Simulation summary

compound & space group & method & density ρ [g/cm3] & average distance from each atom to its closest neighbor [Å] & a [Å] & cell length b [Å] & unit-cell parameter c [Å] & lattice angle β of the conventional cell [degrees] \\
\hline
monoclinic HfZrCoP & P21/m & GGA-PBE & 9.085 & 2.480 & 5.231 & 3.618 & 7.385 & 109.8 \\